DFT results

With PET-MAD-S 1.6+D3(BJ) (machine-learned potential), we obtain for strontium thiogallate (I422) a lowest q = 0 optical phonon frequency ν_opt (minus sign if imaginary) of 67.40 cm⁻¹.

With r2SCAN+D3(BJ), we obtain for HgAlSF (P3m1) a lowest q = 0 optical phonon frequency ν_opt (minus sign if imaginary) of 25.57 cm⁻¹.

Calculations on ZrRhAu₂ (P4/mmm) with HISS yield a lowest q = 0 optical phonon frequency ν_opt (minus sign if imaginary) of 87.48 cm⁻¹.

With DFT (r2SCAN), we obtain for Cd₆S₅Te (P3m1) a lowest q = 0 optical phonon frequency ν_opt (minus sign if imaginary) of 20.46 cm⁻¹, a mean phonon thermal conductivity κ_ph at a temperature of 300 K of 4.708 W/m-K, a κ_lat ⊥ c at 300 K of 5.494 W/m-K and an average lattice thermal conductivity of the isotopically pure crystal at 300 K of 4.849 W/m-K.